{"compound": "reaction Ni(dmap)2* + H* → Ni(dmap)* + Hdmap* on Ni-terminated δ-Ni2Si(100) (axes b < a < c)", "system": "Hdmap: 1-dimethylamino-2-propanol, dmap: 1-dimethylamino-2-propoxide", "method": "rev-vdW-DF2", "remark": "this method missed its lab check; a lower path, on which other bonds change too, may exist; only an estimate, as no saddle converged", "reaction barrier referenced to the separately adsorbed reactants [eV]": 1.14}
{"compound": "c-BN", "system": "hydrogen at an interstitial site, q = 0, S = 1/2, approximately C_3v symmetry", "method": "DD-PBE0 on HSE06 geometries", "N↑ − N↓ summed over all B atoms [electrons]": 0.56, "N↑ − N↓ summed over all H atoms [electrons]": 0.15, "N↑ − N↓ summed over all N atoms [electrons]": 0.28}
{"compound": "rutile SnO2", "space_group": "No. 136", "system": "tungsten substituting for tin, charge +2, atom: O with 1 W at 1.93 Å and 2 Sn at 2.17 to 2.18 Å, 1.9 Å from the defect", "method": "HSE06 ΔSCF on r2SCAN geometries", "remark": "such values missed their lab check", "binding-energy shift of the O 1s photoemission peak from its position in the defect-free material [eV]": 1.20}
{"compound": "amorphous In-Ga-Zn-O (In:Ga:Zn = 2:2:1)", "system": "In atom (bonded to 5 O; 2.42 Å from the defect) at interstitial H (charge +1; as a hydroxyl; nearest metals Zn at 2.4 Å, In at 2.4 Å, Zn at 2.6 Å, Ga at 2.7 Å and Zn at 2.9 Å)", "method": "HSE06 on r2SCAN geometries", "remark": "such values missed their lab check, which had only other elements; a learned potential made the glass", "indium-115 quadrupolar coupling C_Q [MHz]": -312}
{"compound": "O–F pair (neutral atoms, isolated)", "system": "zero of energy at infinitely separated atoms, lowest electronic state obtained", "method": "scalar-relativistic ωB97M-V", "remark": "not checked against measurements", "E_int at R = 0.8 Å [eV]": 22.95, "E_int at R = 0.9 Å [eV]": 9.818, "E_int at R = 1 Å [eV]": 3.038, "E_int at R = 1.1 Å [eV]": -0.328, "E_int at R = 1.2 Å [eV]": -1.846}
{"compound": "amorphous SiO2 with 4.1×10¹⁴ OH/cm²", "system": "reaction O-H* + MoOF4 → O-MoOF3* + HF at a full inhibitor layer of bis(dimethylamino)dimethylsilane (bound by SiMe2(NMe2)2 + H* → SiC4H12N* + C2H7N; 2.1 per nm²), lateral cell area 1.45 nm², under 10 Pa of gas", "method": "transition-state theory on r2SCAN+rVV10", "remark": "not checked against measurements; one patch of a glass that a learned potential made; the slab has a lower form; with estimated vibrations", "log10 of the site-normalized net reaction rate in s⁻¹ at 250 °C, with competing channels neglected": -1.5, "log10 of the site-normalized net reaction rate in s⁻¹ at 400 °C, with competing channels neglected": -1.4, "log10 of the site-normalized net reaction rate in s⁻¹ at 550 °C, with competing channels neglected": -1.3}
{"compound": "P–Rb pair (neutral atoms, isolated)", "system": "lowest electronic state found, head-on collision, vs. center-of-mass energy", "method": "scalar-relativistic r2SCAN", "remark": "not checked against measurements", "distance of closest approach r0 at E = 1 eV [Å]": 2.192, "distance of closest approach r0 at E = 3 eV [Å]": 1.921, "distance of closest approach r0 at E = 10 eV [Å]": 1.605, "distance of closest approach r0 at E = 30 eV [Å]": 1.335, "distance of closest approach r0 at E = 100 eV [Å]": 1.041, "distance of closest approach r0 at E = 300 eV [Å]": 0.759}
{"compound": "InGaZnO4", "space_group": "P2/m", "system": "Si on Ga's site next to Si on Ga's site, Ga and Zn ordered in rows, charge +2, Ci but nearly C2h symmetry", "method": "r²SCAN", "average Si–O distance over 4 neighbors for the second of the defect's two Si atoms [Å]": 1.652, "mean Si–O distance (one Si of the defect pair to 4 O neighbours) [Å]": 1.652, "total magnetic moment (spin contribution) [μB]": 0}